Computed values

* Si-I, As–Pt complex (As_{Si}–Pt_{Si}), charge -1, spin 1, about C3v symmetry, nucleus: Si with 1 Pt at 2.31 Å and 3 Si at 2.33 to 2.36 Å, 2.31 Å from the atom with the most spin, mean of 3 alike: HSE06 (remark: the ground state is unsure; sensitive to the k-mesh) net unpaired spin inside the atomic Voronoi polyhedron 0.207 electrons, spin-up minus spin-down s occupation in the atom's PAW sphere 0.015 electrons, local p-channel spin population (PAW-sphere projection) 0.058 electrons, d-projected spin magnetization within the atom's PAW sphere 0.006 electrons